First-principles data

According to GGA-PBEsol, Sb_Al in fluorite-type platinum dialuminide [Fm3̄m] (1 in 16) has a DOS near E_F (about ±0.4 eV) of 0.385 states/eV per atom.